Computed values

[r²SCAN] hexagonal Hf-Rh-Sn compound Hf₂Rh₃Sn₃ (P6₃/mcm) (remark: the magnetic order is undecided): largest atomic moment = 0.05 μB, magnetisation = 0.02 T, size of the spin polarisation at Fermi level = 11 %, lead of parallel spins over the best other order = 1 meV per magnetic atom
[r2SCAN+rVV10] monoclinic europium gadolinium silver sulfide EuGdAgS₃ (C2/m) (remark: the magnetic order is undecided): largest atomic moment = 6.99 μB, magnetisation = 1.19 T, size of the spin polarisation at Fermi level = 100 %, lead of parallel spins over the best other order = 3 meV per magnetic atom
[r2SCAN+U] Fe2AuF3 (C2): largest atomic moment = 3.32 μB, magnetisation = 0.00 T, lead of parallel spins over the best other order = -11.7 meV per magnetic atom
[r2SCAN+U] orthorhombic KNiMnOF₅ (Imm2): largest atomic moment = 2.30 μB, magnetisation = 0.50 T, lead of parallel spins over the best other order = 18 meV per magnetic atom
[r²SCAN] rhombohedral cobalt iron sulfide Co₃FeS₈ (R-3): largest atomic moment = 2.78 μB, magnetisation = 0.19 T, size of the spin polarisation at Fermi level = 92 %, lead of parallel spins over the best other order = 59 meV per magnetic atom
[r2SCAN+U] monoclinic CoFeSiO₄ (Cc): largest atomic moment = 3.35 μB, magnetisation = 0.00 T, lead of parallel spins over the best other order = -24.9 meV per magnetic atom
[r²SCAN] triclinic niobium vanadium fluoride NbVF₆ (P-1): largest atomic moment = 2.11 μB, magnetisation = 0.40 T, lead of parallel spins over the best other order = 5 meV per magnetic atom
[r2SCAN+U] orthorhombic Co₂TeO₆ (P2₁2₁2): largest atomic moment = 3.02 μB, magnetisation = 0.00 T, lead of parallel spins over the best other order = -67 meV per magnetic atom
[r²SCAN] tetragonal Ti-Tc compound Ti₂Tc (I4/mmm): largest atomic moment = 0.48 μB, magnetisation = 0.30 T, size of the spin polarisation at Fermi level = 11 %, lead of parallel spins over the best other order = 19 meV per magnetic atom
[r²SCAN] tetragonal Li₂MnOSe (I4/mmm): largest atomic moment = 3.87 μB, magnetisation = 0.00 T, lead of parallel spins over the best other order = -115 meV per magnetic atom
[GGA-PBE] CsCoBr3 (P63/mmc): largest atomic moment = 2.47 μB, magnetisation = 0.21 T, lead of parallel spins over the best other order = 25 meV per magnetic atom
[r2SCAN+U] trigonal potassium iron palladium fluoride KFePdF₆ (P312) (remark: the magnetic order is undecided): largest atomic moment = 4.09 μB, magnetisation = 0.24 T, lead of parallel spins over the best other order = -7 meV per magnetic atom